Simulation summary

formula & space group & case & experimental value & functional & remark & result \\
\hline
NbVB$_{2}$ & I4$_{1}$md & - & - & HSE06 hybrid DFT & - & density of states N(E) averaged over approximately E$_{F}$ ± 0.4 eV 0.246 states/eV per atom; alloy formation enthalpy from the I41/amd parent compounds VB and NbB 53.75 meV atom⁻¹ \\
Hf$_{2}$BN(001) & Cmcm & 9.5 Å thick & - & DFT (PBEsol) & - & WF 3.62 eV \\
TiPd$_{2}$Zn$_{3}$(110) & P4mm & 6.7 Å thick & - & PBEsol+DMFT & - & largest long-lived d-shell local moment in the paramagnetic state 0.685 μ_B; max. instantaneous d moment 1.825 μ_B; quasiparticle mass enhancement 1.336 \\
Pb$_{4}$Sn$_{2}$Se$_{5}$Te & P3m1 & In substituting for Pb (site 1 of 4), on 1 of 12 sublattice sites & - & HSE06 hybrid DFT & doubtful & cell spin magnetic moment 0.500 μ_B; largest local magnetic moment (spin contribution) 0.090 μ_B \\
ScCoAl$_{5}$ & P4/mmm & Fe substituting for Co, on 1 of 4 sublattice sites & - & MACE-MPA-0 (machine-learned potential) & - & ΔE$_{sub}$ 0.47 eV \\
Cd3ZnS4 & R3m & Hg substituting for Zn, 1 in 4 & - & r2SCAN meta-GGA & - & unit-cell edge length a 4.088 angstrom; unit-cell parameter c 40.25 angstrom; mean dopant–neighbour distance over the 4 closest atoms 2.584 angstrom; relative change in volume per atom 1.635 % \\
hexagonal copper(I) phosphide & - & - & formation enthalpy -30.82 kcal/mol (298 K) & WC & doubtful: it includes the strain energy of another functional's geometry & E$_{form}$ -0.05 eV per atom \\
TiNbMoZn & P4mm & (110) surface, 6.9 Å film & - & DFT (PBEsol) & - & WF 4.61 eV \\
Sc$_{10}$Ge$_{3}$Te$_{3}$ & P$\bar{6}$2m & neutral antisite Ge on the Te sublattice, simulation box of 32 atoms & - & DFT (PBEsol) & - & density of states N(E) averaged over approximately E$_{F}$ ± 0.4 eV 0.796 states/eV per atom \\
CaC$_{6}$ & P6$_{3}$/mmc & La substituting for Ca, on 1 of 8 sublattice sites & - & DFT (PBEsol) & doubtful & ΔE$_{sub}$ -0.42 eV \\
Pt$_{2}$S$_{2}$SeTe & Cm & Cr substituting for Pt (next to 1 S, 2 Se and 3 Te), on 1 of 12 sublattice sites & - & r2SCAN+rVV10 & - & ΔE$_{sub}$ -0.38 eV \\
CrRh$_{2}$(101) & I4/mmm & 12.9 Å thick & - & r2SCAN+rVV10 & - & WF 4.59 eV \\